OsBe15Sn16As32 in P-4, #81 | r2SCAN | net moment 0.00 μB per atom
ordered inverse spinel Zn2TiO4, Zn antisite on the Ti site (ZnTi) | r²SCAN, against HSE06's band edges | defect's acceptor level, above the valence-band top 1.11 eV | defect's deepest level, from the nearer band edge 1.44 eV
KLiZnO2 in C2/m, #12 | r2SCAN | net moment 0.00 μB per atom
C3H4O2N2 in C2/c, #15 | r²SCAN+rVV10 | net moment 0.00 μB per atom
vacancy-ordered double perovskite Cs2SnBr6 in Fm-3m | an optimally tuned hybrid with spin-orbit coupling | calculated band gap 3.86 eV
BaV2N4 in P-31m, #162 | r2SCAN | net moment 0.00 μB per atom
Heusler Ru2MnSi in Fm-3m, #225 | r2SCAN | net moment 0.00 μB per atom
CdBe2Se3 in Fdd2, #43 | r²SCAN, harmonic | lowest optical phonon at Γ (negative if imaginary) by r2SCAN 52 cm⁻¹ | highest phonon at Γ without the LO shift by r2SCAN 531 cm⁻¹ | lowest phonon among the waves that double the cell (negative if imaginary) by r2SCAN 31 cm⁻¹ | most imaginary phonon (negative, or 0 if there is none) by r2SCAN 0 cm⁻¹ | top of the phonon spectrum by r2SCAN 536 cm⁻¹ | mean phonon frequency by r2SCAN 243 cm⁻¹